Compound  Case  Functional  Remark  Length of the new Hf-Ge bond in the product [Å]
Si0.5Ge0.5(100)-(2×1):H (1 H per dimer atom)  reaction Ge-H* + Hf(NEtMe)4 → Ge-Hf(NEtMe)3* + HNEtMe (Hf(NEtMe)4 = tetrakis(ethylmethylamido)hafnium), A = 1.22 nm² per cell  r²SCAN+rVV10  one random arrangement of the alloy  2.81